According to r2SCAN meta-GGA, CaInScSe3 (Cmcm) (remark: without LO-TO splitting) has a highest-frequency Γ mode without LO–TO splitting of 285 cm-1.